- La2Ni2Ga in C2/c, Zn substituting for Ga, 1 in 6: DFT-HSE06 substitution energy 0.7 eV
- Ag2B2MnO6 in R-3, boron-site germanium, 1 in every 8 substituted: vdW-DF-cx net spin moment of the cell 13 μB, largest spin moment on one atom 3.607 μB
- VCrB2 in Amm2: DFT-r2SCAN lattice constant a 2.927 Å, lattice constant b 2.970 Å, lattice constant c 7.891 Å
- SnPt3S5Te3 in P1, tellurium-site phosphorus (site 3 of 3), 1 in every 6 substituted: r²SCAN+D3(BJ) density of states within about 0.4 eV of the Fermi level 0.244 states/eV per atom
- Ca3Hf2TaN6 in C2/m, hafnium-site zirconium, 1 in every 6 substituted: DFT-r2SCAN density of states within about 0.4 eV of the Fermi level 0.157 states/eV per atom
- Sn3PtS7Se in Cm, Sb substituting for Sn (next to 6 S), 1 in 6: DFT-r2SCAN lattice constant a 12.62 Å, lattice constant b 7.442 Å, lattice constant c 7.295 Å, mean distance from the doped site to its 6 nearest neighbours 2.635 Å, change in volume per atom 0.435 %
- Ba3Sr2In4 in P-3m1, (10-11) surface, 4.6 Å film: DFT-HSE06 (remark: doubtful: the average over energy may be far from the value at the Fermi level itself, and can even change the other way) density of states within about 0.2 eV of the Fermi level 0.635 states/eV per atom
- Fe3RuCo2Ni2 in Fmm2: DFT-PBEsol density 9.567 g/cm³, mean distance to the nearest neighbour 2.463 Å, lattice constant a 4.980 Å, lattice constant b 7.053 Å, lattice constant c 9.960 Å, mean distance from Ru to its 12 nearest neighbours 2.495 Å
- InAlBSb3 in Imm2, neutral antimony-on-aluminum antisite, cell size N_atoms = 30: DFT-PBEsol density of states within about 0.4 eV of the Fermi level 0.249 states/eV per atom
- Y4CuIn(010) slab in P21/m, d_slab = 7.0 Å: DFT-PBEsol surface energy 1.1 J/m²
- CsPd2F5 in C2/m, neutral interstitial fluorine, 32-atom cell, μ_i = μ_i(pure element): r²SCAN+SOC (remark: doubtful: it includes the strain energy of another functional's geometry) formation energy -1.4 eV
- Cu2In3Ga in P-4m2, neutral indium vacancy defect (site 2 of 3), cell size N_atoms = 24: DFT-r2SCAN mean outward shift of the defect site's first shell of neighbours 0.046 Å, largest shift of a host atom 0.108 Å
- Ti4Ru5Ge in P4/mmm: SevenNet-l3i5 (machine-learned potential) lowest optical phonon at the zone centre (negative if imaginary) 54.31 cm⁻¹
- CsBi2F7, (100)-oriented slab, thickness ≈ 7 Å, indices referred to the ordered cell: DFT-HSE06 theoretical band gap 5.1 eV
- WAlO4 in C2/m, aluminum-site tantalum, 1 in every 6 substituted: DFT-r2SCAN substitution energy 1.8 eV
- Ti3MoPt(110) slab in Cmcm, d_slab = 8.5 Å: DFT-HSE06 work function 4.0 eV
- Co4PdNi(11-20) slab in P3m1, d_slab = 6.3 Å: DFT-HSE06 (remark: doubtful: the run may have ended in a false, metastable or unconverged electronic or spin state) work function 4.2 eV
- Sc4PdAu2Ga in R-3m, neutral palladium-on-gold antisite, 32-atom cell, μ_i = μ_i(pure element): MS0 (remark: doubtful: it includes the strain energy of another functional's geometry) formation energy 0.0 eV
- alpha-PbO2-type SnO2 in Pbcn, As substituting for O, 1 in 16: MACE-MPA-0+D3(BJ) (machine-learned potential) substitution energy 6.5 eV
- PdNiGe in P4/nmm, germanium-site tin, 1 in every 8 substituted: SevenNet-l3i5 (machine-learned potential) substitution energy 0.4 eV
- Ir8Co(100) slab in I4/mmm, d_slab = 4.0 Å: HISS theoretical band gap 0.0 eV
- Ca2Ga2O5 in Ima2, gallium-site cadmium (4-fold site), dopant: Cd, 12.5%: DFT-r2SCAN (remark: doubtful: the moment doesn't fit the electron count, so bands are partly filled on this k-mesh) net spin moment of the cell 0.778 μB, largest spin moment on one atom 0.143 μB
- In3Ga4AlSb8 in Cm, neutral aluminum-on-antimony antisite (site 7 of 8), cell size N_atoms = 48: WC theoretical gap between filled and empty levels 0.000 eV
- cubic perovskite SrSiO3, silicon-site molybdenum, 1 in every 8 substituted: r²SCAN+D3(BJ)-ATM (remark: doubtful: differences from other cells or methods may come from unequal k-meshes, smearings or other settings) largest spin moment on one atom 1.217 μB
- HgZn2SSe2 in P3m1, mercury-site aluminum, 1 in every 4 substituted: DFT-HSE06 (remark: doubtful: it includes the strain energy of another functional's geometry) substitution energy -0.6 eV
- Ir2Sb2SeS in P21: revTPSS (remark: doubtful: it includes the strain energy of another functional's geometry) energy of mixing from IrSbSe and IrSbS in the P213 structure 10.76 meV/atom
- Ca2Cu3Ge in P63/mmc, neutral copper vacancy defect, cell size N_atoms = 36: DFT-HSE06 density of states within about 0.4 eV of the Fermi level 0.318 states/eV per atom
- ScHfSn(100) slab in P4/nmm, d_slab = 6.3 Å: DFT-r2SCAN density of states within about 0.2 eV of the Fermi level 1.137 states/eV per atom
- Be2AlGaSi2N6 in P1: SevenNet-l3i5 (machine-learned potential) bulk modulus 206 GPa
- MgAu4Zn2Al in R-3m, aluminum-site silicon, 1 in every 4 substituted: DFT-r2SCAN lattice constant a 4.507 Å, lattice constant c 22.09 Å, mean distance from the doped site to its 8 nearest neighbours 2.719 Å, change in volume per atom 0.282 %
- Ca2AgN in Cmcm: DFT-r2SCAN formation energy -0.7 eV per atom
- Sr2Cu4AlGe3 in P-4m2, neutral germanium vacancy defect (4-fold site), 30-atom cell, μ_i = μ_i(pure element): optB88-vdW (remark: doubtful: it includes the strain energy of another functional's geometry) formation energy 1.7 eV